Simulation summary

* Sr2Mg6In3 (space group P-62m): r²SCAN volume 28.6 Å³ per atom
* Ra2YbAmO6 (space group Fm-3m): r²SCAN volume 16.4 Å³ per atom
* intermetallic Ta3Mo13 (space group Amm2, no. 38): r²SCAN volume 16.0 Å³ per atom
* YBO3 (space group Cmcm, no. 63): r²SCAN volume 12.2 Å³ per atom
* K2SrNpF8 (space group Pmmm): r²SCAN volume 16.8 Å³ per atom
* intermetallic VFe6Co (space group P4/mmm, no. 123): r²SCAN volume 11.8 Å³ per atom
* potassium tungsten selenide K2WSe4 (space group Pnma, no. 62): r²SCAN+rVV10 volume 30.8 Å³ per atom
* AmMoN3 (space group C2/c): r²SCAN volume 15.2 Å³ per atom
* copper gold indium sulfide CuAuIn2S4 (space group Fmm2, no. 42): r²SCAN volume 22.8 Å³ per atom
* KCs3Sb2O5 (space group Cm, no. 8): r²SCAN+rVV10 volume 24.6 Å³ per atom
* potassium thallium plutonium chloride KTlPu2Cl8 (space group P2/m, no. 10): r²SCAN+rVV10 volume 27.9 Å³ per atom
* lithium cerium scandium selenide Li4CeSc3Se8 (space group R-3m, no. 166): r²SCAN volume 21.9 Å³ per atom
* CsCaInCl6 (space group P312): r²SCAN+rVV10 volume 34.3 Å³ per atom
* intermetallic CaLa6Y (space group P4/mmm, no. 123): r²SCAN volume 38.9 Å³ per atom
* actinium chromium molybdenum oxide AcCrMoO6 (space group P312, no. 149): r²SCAN+U volume 13.7 Å³ per atom
* rubidium lanthanum neptunium oxide Rb3LaNp2O9 (space group P-3m1, no. 164): r²SCAN+U volume 16.8 Å³ per atom